reaction Al(EtCp)Cl2* → AlCl2* + (EtCp)* on Al/Ni-terminated NiAl(110) by harmonic transition-state theory on optB88-vdW//rev-vdW-DF2 (remark: the same calculation in rev-vdW-DF2 missed its lab check on barriers; the saddle has no imaginary mode on a rigid slab) -> log10 k_fwd (s⁻¹) at 200 °C 7.2, log10 k_fwd (s⁻¹) at 300 °C 8.1, log10 k_fwd (s⁻¹) at 400 °C 8.7, log10 of the site-normalized backward rate constant in s⁻¹ at unit coverages, 300 °C 10.2, log10 of the reactive sticking probability at 300 °C 0.0
RhH(CO)2⁻ + CO channel of dissociative attachment to RhH(CO)3 in the gas phase by ωB97M-V//ωB97X-D3(BJ) (remark: not checked against measurements) -> thermochemical threshold at 0 K 0.32 eV
V_O near the a-HfO2/a-SiO2 interface, 0.3 Å from interface 1 in a-HfO2, coordinated by 1 Hf and 1 Si by DFT-HSE06 (remark: one site in one model; a metastable level; this method missed its lab check) -> (+1/0) charge transition level above the VBM of amorphous HfO2 2.33 eV, (+1/0) charge transition level below the CBM of amorphous HfO2 3.22 eV, (+1/0) charge transition level above the VBM of amorphous SiO2 3.16 eV, (+1/0) charge transition level below the CBM of amorphous SiO2 4.31 eV
Si(100)-(2×1) with 0.5 ML OH and 0.5 ML H (one of each on every dimer, OH all on one side of the row), band of the rock of CH3 bonded to C (mixed with the skeletal bend at N bonded to two C and Hf; skeletal bend at Hf bonded to three N and O; the 3rd highest in wavenumber of 3 such; one mode per cell) at the reacting site after the step O-H* + Hf(NEtMe)4 → O-Hf(NEtMe)3* + HNEtMe, 1.2 nm² surface cell by r2SCAN+rVV10 (remark: not checked against measurements; this method's intensities are noisy on Si and Ge, and weak ones by twofold or more; the product may have lower forms) -> IR intensity per cell with the field normal to the surface 0.6 km/mol
alpha-quartz SiO2, Ag at the Si position (Ag_Si), charge 0, spin 1/2, about C2 symmetry, nucleus: O with 1 Si at 1.61 Å and 1 Ag at 1.89 Å, 2.83 Å from the atom with the most spin, mean of 2 alike by PBEsol on HSE06 geometries (remark: HSE06, which gave the structure, may spread the hole too far) -> ¹⁷O hyperfine coupling (A_xx + A_yy + A_zz)/3 -10.0 MHz, axial component of the ¹⁷O hyperfine tensor, (A∥ − A_iso)/2 4.25 MHz, eQV_zz/h at the ¹⁷O nucleus -7.42 MHz, net unpaired spin inside the atomic Voronoi polyhedron 0.008 electrons
cubic HfC (space group Fm-3m), H at a vacancy trap on the Hf sublattice, 5 Hf neighboring H, with off-lattice displacement of host C by PBEsol on rescaled r2SCAN geometries (remark: not checked against measurements; the lone vacancy reconstructs, with host C displaced off the lattice sites) -> vacancy trapping energy of interstitial hydrogen neglecting zero-point energy (positive when trapping is favorable) 1.92 eV, H–vacancy binding energy (relative to interstitial H, positive for attraction, with r2SCAN ZPE correction) 2.08 eV
ring opening of SiF2O(SiH2O)2 (a cluster model for strained SiO2) by H3PO4 in water at the Si–O bond of SiF2-O, microsolvated by 3 extra waters, 1 mol/L etchant, associative route by B3LYP-D4/C-PCM (remark: this method missed its lab check) -> free energy rise between the two structures that determine the ωB97M-V barrier (25 °C) 33.0 kJ mol⁻¹
HF on GaN(0001) with 75% of top Ga sites capped by NH2 and 25% by NH3, 0.95 intact molecules per nm² by RPA@PBEsol//r2SCAN+rVV10 (remark: not checked against measurements; the slab has an unscreened polarization field; at best metastable, as a reacted form is lower in r2SCAN+rVV10) -> adsorption energy, defined as E(adsorbate/surface) − E(surface) − E(free adsorbate) -0.26 eV